{"formula": "triclinic CuC10N4H4S4Cl2", "sg": "P-1, #2", "xc": "r²SCAN+rVV10", "elastic tensor component C24 [GPa]": -3.4, "elastic tensor component C25 [GPa]": 2.1, "elastic tensor component C26 [GPa]": -13.5, "elastic tensor component C34 [GPa]": -2.8, "elastic tensor component C35 [GPa]": 7.5, "elastic tensor component C36 [GPa]": -0.8}
{"formula": "triclinic Ca2TaVO6", "sg": "P-1, #2", "xc": "HSE06 hybrid DFT", "theoretical band gap Eg [eV]": 2.72}
{"formula": "Hg2CdO2(SeO4)", "sg": "P-1", "xc": "r2SCAN meta-GGA", "Eg (r2SCAN, no SOC) [eV]": 1.56}
{"formula": "tetragonal AgCl2F2", "sg": "P4/mbm, #127", "xc": "r²SCAN+rVV10", "principal EFG component Vzz at the F site [×10²¹ V/m²]": 20.2, "quadrupole asymmetry parameter for fluorine": 0.03}
{"formula": "trigonal Mn2GeI6", "sg": "P-31m, #162", "xc": "r²SCAN+U+rVV10", "closest Mn–I contact distance [Å]": 2.92, "closest Ge–I contact distance [Å]": 2.99}
{"formula": "trigonal Tl2CrF6", "sg": "P-3m1, #164", "xc": "r²SCAN+U shifted to the HSE06 gap", "static index of refraction (electronic only)": 1.83, "ε∞": 3.35, "index of refraction at 589 nm": 1.88, "birefringence in the long-wavelength limit": 0.026, "optical birefringence at 589 nm": 0.032, "energy at which direct absorption first reaches 1 per micrometre [eV]": 2.52}
{"formula": "tetragonal CuHg2GaTe4", "sg": "I-4, #82", "xc": "r²SCAN+rVV10", "bulk modulus B [GPa]": 50}
{"formula": "tetragonal Cu2PdGe", "sg": "I-4m2, #119", "xc": "r2SCAN meta-GGA", "plasma frequency [eV]": 6.81, "RMS Fermi velocity [×10⁵ m/s]": 7.71, "figure of merit ρ0λ [×10⁻¹⁶ Ω m²]": 8.46, "lowest free-carrier plasma energy [eV]": 6.66, "maximum plasma energy ħω_p [eV]": 7.10, "ρλ product along the best axis [×10⁻¹⁶ Ω m²]": 8.19}